| crystal | space group | theory | remark | mixing enthalpy with respect to P21/c ZrO2 and P21/c WO2 [meV per atom] |
|---|---|---|---|---|
| Zr3WO8 | P1 | r2SCAN | doubtful: the cell and its end members may not have kept one structure | 76.05 |
| ZrWO4 | Pc | PET-MAD-S 1.6 (machine-learned potential) | doubtful: the cell and its end members may not have kept one structure | 99.56 |